Simulation summary

Task: estimate the rVV10 result for O2Pt2SSe [Pm, no. 6].
Answer: K0 82 GPa

Q: What does optB88-vdW give for Ga5InTe6 [Cm, no. 8] (remark: doubtful: it includes the strain energy of another functional's geometry)?
A: The heat of formation is -0.3 eV per atom.

Q: What does DFT-LDA give for KSbO3 [R-3] (remark: doubtful)?
A: The harmonic mean of the directional hole effective masses is 3.638 m_e.

Q: What does DFT (PBEsol) give for substitutional Al on the Si site (next to 1 Pd, 5 Pt and 2 Si) in GePdPt3Si3 [Pm, no. 6] (1 of 12 replaced)?
A: The D(E) averaged from about 0.4 eV below to about 0.4 eV above EF is 0.245 states/eV per atom.

Q: What does r2SCAN meta-GGA give for the (11-20) surface plane of CoW [P-6m2, no. 187] (8.1 Å thick film) (remark: doubtful: it includes the strain energy of another functional's geometry)?
A: The γ_surf is 2.7 J m-2.

Q: What does DFT (PBEsol) give for substitutional Se on the C site (next to 6 Ti) in CRuTiV [P-3m1, no. 164] (1 of 8 replaced)?
A: The D(E) averaged from about 0.4 eV below to about 0.4 eV above EF is 0.712 states/eV per atom.

Task: estimate the LDA (VWN) result for the (001) surface of MgO [Fm-3m] (4.3 Å film) (remark: doubtful: it includes the strain energy of another functional's geometry).
Answer: γ_surf 1.2 J m-2
When the (001) surface of MgO (Fm-3m) is measured, the surface energy is 1.15 J/m² ((001) face, extrapolated to 0 K).

Q: What does r2SCAN meta-GGA give for BaH3NO6Sr [P-6, no. 174]?
A: The heat of formation is -1.7 eV per atom.

Q: What does HSEsol give for the (010) surface plane of Ge3Si2Sn [Imm2, no. 44] (H-terminated 12.1 Å slab)?
A: The IP is 4.6 eV.

Task: estimate the DFT (PBEsol) result for the (11-20) surface of SrAlGeH [P3m1] (8.5 Å film).
Answer: γ_surf 1.0 J m-2

Q: What does DFT (PBEsol) give for the (11-20) surface plane of CoPd [P-6m2, no. 187] (5.3 Å thick film)?
A: The net magnetic moment μ is 1.1 μB per atom.

Q: What does rigid-ion Morse (force field) give for Sn2SiGeO8 [Immm]?
A: The mean atomic volume is 10 Å³/atom.

Q: What does DFT-LDA give for substitutional B on the Si site (site 2 of 2) in GeO8Si3 [C2/m, no. 12] (1 of 9 replaced)?
A: The unit cell dimension a is 8.523 Å, the b-axis lattice constant is 5.406 Å, the lattice parameter c is 4.238 Å, the ⟨dNN⟩ (dopant site, 6-fold coordination) is 1.913 Å and the relative variation of the volume per atom is 0.779 %.

Task: estimate the DFT-LDA result for the (110) surface plane of alpha-BH4K [F-43m, no. 216] (4.7 Å thick film).
Answer: electron affinity χ 0.9 eV

Q: What does DFT-LDA give for AgAl [R-3m, no. 166]?
A: The D(E) averaged from about 0.2 eV below to about 0.2 eV above EF is 0.337 states/eV per atom.

Task: estimate the r2SCAN meta-GGA result for AgSe3 [Im-3m, no. 229] (remark: doubtful).
Answer: D(E) averaged from about 0.4 eV below to about 0.4 eV above EF 0.502 states/eV per atom